Calculated properties

When the reaction Ir(cod)* → Ir* + cod* on Ir(100) (cod: 1,5-cyclooctadiene) is calculated with harmonic transition-state theory on optB88-vdW//rev-vdW-DF2 (remark: the same calculation in rev-vdW-DF2 missed its lab check on barriers; a much lower path may exist; no saddle was found on the path), the log10(k_f/s⁻¹) at 200 °C is -0.4, the log10(k_f/s⁻¹) at 300 °C is 2.0, the log10(k_f/s⁻¹) at 400 °C is 3.8 and the log10 of the backward rate constant in site⁻¹ s⁻¹ at 300 °C and unit coverages is 6.5. We ran harmonic transition-state theory on RPBE//rev-vdW-DF2 on CH3CH2I* → CH3CHI* + H* on Ru(0001) precovered with 1.3 dmbd nm⁻² (1.59 nm² cell, dmbd: 2,3-dimethylbutadiene) (remark: only an estimate, as no saddle converged; further bonds break past the saddle) and found that its log10(k_f/s⁻¹) at 200 °C is -2.7, its log10(k_f/s⁻¹) at 300 °C is 0.1 and its log10(k_f/s⁻¹) at 400 °C is 2.0. When the reaction (MeCp)* → cyclo[C(CH2)CHCHCHCH]* + H* on Rh(100) is calculated with harmonic transition-state theory on optB88-vdW//rev-vdW-DF2 (remark: the same calculation in rev-vdW-DF2 missed its lab check on barriers), the log10(k_f/s⁻¹) at 200 °C is 9.2, the log10(k_f/s⁻¹) at 300 °C is 9.8, the log10(k_f/s⁻¹) at 400 °C is 10.2 and the log10 of the backward rate constant in site⁻¹ s⁻¹ at 300 °C and unit coverages is 6.7.